Computed values

We ran r²SCAN-L on a Bi-on-Pt substitution (next to 6 Te) in Pt2Te3 (space group C2/m) (site fraction 1/12) and found that its DOS within ~0.4 eV of EF is 0.393 states/eV per atom.

We ran r²SCAN on a Ba-on-Sr substitution (9-fold site) in Sr3Cu2O7 (space group I4/mmm) (site fraction 1/12) and found that its DOS within ~0.4 eV of EF is 0.490 states/eV per atom.

When a B-on-O substitution in La3BiO (space group R-3m) (site fraction 1/7) is calculated with r²SCAN, the DOS within ~0.4 eV of EF is 0.945 states/eV per atom.

We ran mBEEF on a neutral Ir monovacancy in Y2VIr3 (space group R-3m) (calculated in a cell of 24 atoms) and found that its DOS within ~0.4 eV of EF is 0.600 states/eV per atom.